{"formula": "Si₃N₄", "case": "N primary knock-on atom (PKA), β-Si₃N₄, PKA on a threefold axis and bonded to 3 Si, 182-atom supercell, 0 K, recoil direction ~3° from [101̄0], 6° from the direction to a bonded neighbor, impact parameter 0.2 Å with the Si atom 1.7 Å ahead, single trajectory, recoil energy 46.9 eV", "xc": "r2SCAN molecular dynamics", "number of surviving N vacancies": 1, "number of surviving Si vacancies": 0.00, "number of surviving interstitials, off-site atoms and antisites": 3, "number of same-species replacements": 0.00, "final distance of the primary recoil atom from its original lattice site [Å]": 2.0}